r2SCAN predicts that an O atom (bonded to 3 Ga at 1.87 to 1.88 Å) in amorphous In-Ga-Zn oxide (In:Ga:Zn = 1:3:2) (defect-free, quenched sample 4) (remark: such values missed their lab check; a learned potential made the glass) has a nuclear quadrupole coupling constant C_Q of ¹⁷O of 5.91 MHz and a quadrupolar asymmetry parameter η_Q of 0.13.